First-principles data

Cu2Al3 in P-3m1, interstitial Al by DFT-PBEsol (remark: the same calculation in r2SCAN missed its lab check on diffusion in compounds) → migration barrier perpendicular to the c axis 0.51 eV, basal-plane diffusion activation energy Q, E_f + E_m, stoichiometric composition at 300 °C 1.85 eV, migration energy along the c axis 0.59 eV, activation energy for diffusion along c (formation + migration), stoichiometric crystal at 300 °C 1.93 eV
Al vacancy on Al-terminated A15 Mo3Al(110), most stable termination, unreconstructed by DFT-PBEsol (remark: the same calculation in r2SCAN missed its lab check on pure metals' adatoms; this ideal face wouldn't be stable in equilibrium) → migration barrier parallel to [001] 2.11 eV, Q_∥ (E_f + E_m) for diffusion parallel to [001], stoichiometric crystal at 300 °C 3.53 eV, E_m (⊥ [001]) 2.12 eV, activation energy for diffusion perpendicular to [001] (formation + migration), stoichiometric crystal at 300 °C 3.54 eV
aluminum arsenide, Hᵢ diffusion, path: the lowest for long-range travel, charge +1 by hybrid DFT (HSE06) (remark: not checked against measurements) → migration energy barrier 0.56 eV, migration volume (positive if pressure raises the barrier) -7.1 Å³, lowest slope of migration energy vs. tensile biaxial strain in the (001) plane among hop orientations 19 meV/%, rate of change of the diffusion barrier with equibiaxial tensile strain in the (001) plane, highest value over orientations 66 meV/%, (∂E_m/∂ε)_min over orientations, uniaxial stress along [110], tension positive 6 meV/%, max. dE_m/dε over orientations (uniaxial stress ∥ [110], tensile ε > 0) 59 meV/%
diamond (carbon), V_C-mediated Ga_C diffusion, path: the lowest for long-range travel, charge -2 by hybrid DFT (HSE06) (remark: depends on the cell's size) → migration energy barrier 8.59 eV
pentatitanium trisilicide in P6₃/mcm, hexagonal, Coᵢ diffusion by PBEsol on r2SCAN geometries (remark: not checked against measurements) → E_m along [001] 0.46 eV, upper bound on the 3D migration barrier 2.32 eV, transition-state solution energy of Co, highest saddle, vs. elemental bulk Co 0.82 eV
wurtzite AlN in P63mc, Ga migration by the interstitial mechanism, path: the lowest for long-range travel within one plane, charge +3 by hybrid DFT (HSE06) (remark: not checked against measurements) → migration energy barrier 1.53 eV
iridium oxide in P4₂/mnm, tetragonal, vacancy-mediated migration of W, Ir-site substitutional–vacancy pair, vacancy also on the Ir site by DFT (r2SCAN) (remark: not checked against measurements; a lower path may be missing; activation energies built on it missed their lab check) → E_m along [001] 5.74 eV, highest saddle-point energy for solute jumps, relative to the most stable solute–vacancy pair 4.23 eV
titanium carbide in Fm-3m, cubic, vacancy-mediated migration of Pt, C-site substitutional–vacancy pair, vacancy also on the C site by optB86b-vdW on r2SCAN geometries (remark: not checked against measurements; activation energies built on it missed their lab check) → barrier to long-range 3D migration 2.76 eV, highest saddle-point energy for solute jumps, relative to the most stable solute–vacancy pair 0.85 eV
cubic boron arsenide, Hᵢ diffusion, path: the lowest for long-range travel, charge +1 by DFT (r2SCAN) (remark: not checked against measurements) → migration energy barrier 0.76 eV, migration volume (positive if pressure raises the barrier) -3.6 Å³, lowest slope of migration energy vs. tensile biaxial strain in the (001) plane among hop orientations 46 meV/%, rate of change of the diffusion barrier with equibiaxial tensile strain in the (001) plane, highest value over orientations 57 meV/%, (∂E_m/∂ε)_min over orientations, uniaxial stress along [110], tension positive 11 meV/%, max. dE_m/dε over orientations (uniaxial stress ∥ [110], tensile ε > 0) 44 meV/%
zirconium diboride in P6/mmm, hexagonal, vacancy-mediated migration of Ru, Zr-site substitutional–vacancy pair, vacancy also on the Zr site by HSE06 on r2SCAN geometries (remark: not checked against measurements; an upper bound; a hybrid on so coarse a k-mesh is unreliable in a metal; activation energies built on it missed their lab check) → migration energy in the (001) plane 5.14 eV
beta-silicon nitride, Laᵢ diffusion, path: the lowest for long-range travel along one line, charge +3 by DFT-PBEsol (remark: not checked against measurements) → migration energy barrier 0.27 eV, migration volume (positive if pressure raises the barrier) -0.3 Å³, strain derivative of the migration barrier for biaxial strain in the (001) plane (tensile positive) -20 meV/%, strain derivative of the migration barrier for uniaxial stress along [100] (tensile strain positive) -6 meV/%
ditungsten carbide in P-31m, trigonal, W diffusion via vacancies, host-atom diffusion by RPBE on r2SCAN geometries (remark: not checked against measurements; activation energies built on it missed their lab check) → E_m along [001] 2.69 eV, upper bound on the 3D migration barrier 3.06 eV
Nb in Im-3m, F migration by the interstitial mechanism, path: the lowest for long-range travel by RPBE (remark: an unconfirmed saddle) → migration energy barrier 0.45 eV
Si adatom on the Si termination of C49-ZrSi₂(021), outermost atoms shifted to the lowest-energy configuration found without enlarging the as-cut cell by DFT-PBEsol (remark: the same calculation in r2SCAN missed its lab check on pure metals' adatoms; a lower path may exist; uses lower magnetic states in which it wasn't relaxed) → E_m (⊥ [100]) 0.95 eV, activation energy for diffusion perpendicular to [100] (formation + migration), stoichiometric crystal at 300 °C 1.16 eV
dimolybdenum nitride in I4₁/amd, tetragonal, vacancy-mediated migration of Co, Mo-site substitutional–vacancy pair, vacancy also on the Mo site by HSE06 on r2SCAN geometries (remark: not checked against measurements; the host's order may not be its lowest; the perfect host can distort, which makes this less sure; a lower path may be missing; a hybrid on so coarse a k-mesh is unreliable in a metal; activation energies built on it missed their lab check) → barrier to long-range 3D migration 2.98 eV
ordered Hf₀.₅Zr₀.₅O₂ in Pc, monoclinic, Mnᵢ diffusion, an ordered alloy, path: the lowest for long-range travel along one line, charge +3 by DFT-PBEsol (remark: not checked against measurements) → migration energy barrier 2.39 eV
tungsten in Im-3m, cubic, vacancy-mediated migration of Mo, W-site substitutional–vacancy pair, vacancy also on the W site by optB86b-vdW on r2SCAN geometries (remark: not checked against measurements) → barrier to long-range 3D migration 1.71 eV, highest saddle-point energy for solute jumps, relative to the most stable solute–vacancy pair 1.53 eV, vacancy–solute binding energy, positive for attraction 0.02 eV
monoclinic HfO2 in P21/c, C migration by the interstitial mechanism, path: the lowest for long-range travel along one line, charge +4 by DFT-PBEsol (remark: not checked against measurements) → migration energy barrier 0.53 eV
tungsten carbide in P-6m2, hexagonal, Moᵢ diffusion by RPBE on r2SCAN geometries (remark: not checked against measurements) → migration energy in the (001) plane 2.04 eV, upper bound on the 3D migration barrier 3.58 eV, transition-state solution energy of Mo, highest saddle, vs. elemental bulk Mo 12.93 eV
ruthenium aluminide in Pm-3m, cubic, vacancy-mediated migration of Au, Ru-site substitutional–vacancy pair, vacancy also on the Ru site by DFT (r2SCAN) (remark: not checked against measurements; an upper bound; activation energies built on it missed their lab check) → barrier to long-range 3D migration 2.38 eV, highest saddle-point energy for solute jumps, relative to the most stable solute–vacancy pair 1.95 eV
Ti adatom on Al-terminated Cmmm Al2Ti(001), ideal cleavage, energetically preferred termination, b > a by DFT-PBEsol (remark: the same calculation in r2SCAN missed its lab check on pure metals' adatoms; its lowest form is Ti on Al's site plus Al adatom; this ideal face wouldn't be stable in equilibrium) → migration barrier parallel to [100] 1.19 eV, Q_∥ (E_f + E_m) for diffusion parallel to [100], stoichiometric crystal at 300 °C 2.15 eV, E_TS − E(unreconstructed defect) for migration along [100] 0.21 eV, E_m (⊥ [100]) 1.95 eV, activation energy for diffusion perpendicular to [100] (formation + migration), stoichiometric crystal at 300 °C 2.90 eV, relative saddle energy (path ⊥ [100], unreconstructed defect taken as zero) 0.97 eV
the Cu vacancy on Al-terminated C2/m CuAl(11-1), top atoms shifted to the lowest form found in the cut's own cell, cell with β = 125° by DFT-PBEsol (remark: the same calculation in r2SCAN missed its lab check on pure metals' adatoms; its lowest form is Al vacancy plus Al on Cu's site; a lower path may exist; this form of the face wouldn't be stable in equilibrium) → migration barrier parallel to [1-10] 1.33 eV, E_TS − E(unreconstructed defect) for migration along [1-10] 0.79 eV, E_m (⊥ [1-10]) 1.95 eV, relative saddle energy (path ⊥ [1-10], unreconstructed defect taken as zero) 1.41 eV
hcp Co in P63/mmc, Sn migration by the vacancy mechanism, path: the lowest for long-range travel, on Co's site, paired with a vacancy of Co by RPBE → migration energy barrier 1.12 eV
Al₃Y in P6₃/mmc, hexagonal, vacancy on the Y sublattice (VY) by DFT-PBEsol (remark: the same calculation in r2SCAN missed its lab check on diffusion in compounds; a lower path may exist) → migration barrier perpendicular to the c axis 3.42 eV, basal-plane diffusion activation energy Q, E_f + E_m, stoichiometric composition at 300 °C 5.32 eV, activation energy for basal migration, measured from the lowest-lying metastable configuration on the path 2.25 eV, migration energy along the c axis 3.42 eV, activation energy for diffusion along c (formation + migration), stoichiometric crystal at 300 °C 5.32 eV, migration energy along c, referenced to the lowest-energy metastable state on the migration path 2.25 eV
Ni vacancy on Ni-terminated δ-Ni2Si(100), most stable termination, unreconstructed by DFT (r2SCAN) (remark: this method missed its lab check on pure metals' adatoms) → migration barrier parallel to [010] 1.08 eV, Q_∥ (E_f + E_m) for diffusion parallel to [010], stoichiometric crystal at 300 °C 1.23 eV
disilicon dinitride oxide in Cmc2₁, orthorhombic, Fᵢ diffusion, path: the lowest for long-range travel along one line, charge -1 by hybrid DFT (HSE06) (remark: not checked against measurements) → migration energy barrier 0.97 eV, migration volume (positive if pressure raises the barrier) 1.6 Å³, strain derivative of the migration barrier for biaxial strain in the (001) plane (tensile positive) -39 meV/%, strain derivative of the migration barrier for uniaxial stress along [100] (tensile strain positive) -67 meV/%
single Al vacancy on Al₃Ti(103) (D0_22 phase, Al termination), most stable termination, unreconstructed by RPBE (remark: the same calculation in r2SCAN missed its lab check on pure metals' adatoms; uses lower magnetic states in which it wasn't relaxed; this ideal face wouldn't be stable in equilibrium) → migration barrier parallel to [010] 0.54 eV, E_m (⊥ [010]) 1.24 eV
Ti₂AlN in P6₃/mmc, hexagonal, Al diffusion via vacancies, host-atom diffusion by RPBE on r2SCAN geometries (remark: not checked against measurements; activation energies built on it missed their lab check) → migration energy in the (001) plane 0.70 eV
ZrAl in Cmcm, orthorhombic, native Zr interstitial (Zrᵢ) by RPBE (remark: the same calculation in r2SCAN missed its lab check on diffusion in compounds; its lowest form is Zr on Al's site plus Al interstitial) → activation energy for migration along [100] 1.19 eV, sum of defect formation energy and migration barrier along a, stoichiometric crystal at 300 °C 4.50 eV, migration energy along a, referenced to the lowest-energy metastable state on the migration path 0.89 eV, migration barrier along b 1.26 eV, total diffusion barrier along the b axis including defect formation, at stoichiometry and 300 °C 4.58 eV, migration barrier along the b axis relative to the lowest metastable state on the path 0.96 eV
isolated Al adatom on an (311)-oriented fcc Al surface, ideal truncation of the bulk crystal by DFT-PBEsol (remark: the same calculation in r2SCAN missed its lab check; a lower path may exist; no saddle was resolved above the path's highest minimum; the saddle point is unconfirmed) → E_m (⊥ [0-11]) 0.75 eV, diffusion activation energy (formation + migration) across [0-11] 0.98 eV
NiAl in Pm-3m, Mg migration by the vacancy mechanism, on Ni's site, paired with a vacancy of Ni by DFT (r2SCAN) (remark: not checked against measurements; an upper bound; activation energies built on it missed their lab check) → barrier to long-range 3D migration 2.86 eV, highest saddle-point energy for solute jumps, relative to the most stable solute–vacancy pair 1.37 eV
niobium carbide in Fm-3m, cubic, Alᵢ diffusion by optB86b-vdW on r2SCAN geometries (remark: not checked against measurements) → barrier to long-range 3D migration 2.43 eV, transition-state solution energy of Al, highest saddle, vs. elemental bulk Al 9.24 eV